* YSbO3 (R-3): HSE06 formation energy per atom -2.4 eV atom⁻¹
* stannite-type Cu2CdSiTe4: r2SCAN ρ_calc 5.77 g/cc, decomposition energy (negative if stable) 10 meV atom⁻¹, atomization energy per atom 3.06 eV atom⁻¹ [observed: density 5.8811 g/cm³ (tetragonal, calculated from X-ray cell)]
* Na2PtAl3O6 (R-3m): r2SCAN transparency bandwidth above the lowest plasmon energy 0.00 eV, bandwidth of hyperbolic dispersion 1.10 eV, CIE 1976 a,b chroma 9, color coordinate L* 40, a* 3, CIELAB b* -9
* YSb3Se6 (Pmn21): r2SCAN ρ_calc 5.52 g/cc, decomposition energy (negative if stable) 28 meV atom⁻¹, atomization energy per atom 3.43 eV atom⁻¹
* GdFeNi2Cu2(041) surface (Cmmm): r2SCAN surface energy γ 1.8 J m⁻²
* Bi2FeInO6 (P21/c): r2SCAN+U ρ_calc 8.81 g/cc
* TaRhGe(311) surface (F-43m): r2SCAN+rVV10 (remark: may be polar) surface energy γ 2.9 J m⁻²
* GdB3O6 (R-3c): HSE06 computed band-gap energy 6.0 eV
* Cu2MnGe (I4/mmm): r2SCAN, from the optical spectrum Drude plasma frequency 6.17 eV
* β-PtO2 (Pnnm): Meep, on r2SCAN with the gap of HSE06 extinction ratio of the wire grid at 365 nm 13.6 dB, transmittance of the wire-grid polariser at a wavelength of 365 nm 73 %
* LiY2AlB8 (Amm2): PBEsol ρ_calc 4.17 g/cc, decomposition energy (negative if stable) 32 meV atom⁻¹, N(EF) 0.15 per eV per atom
* FeCoNi2 (Cmcm): r2SCAN V/N 11 Å³/atom